Calculated properties

| formula | space group | theory | formation energy per atom [eV per atom] |
|---|---|---|---|
| As2 Ge1 In3 Sb1 Sn1 | R3m, no. 160 | DFT (r2SCAN) | -0.2 |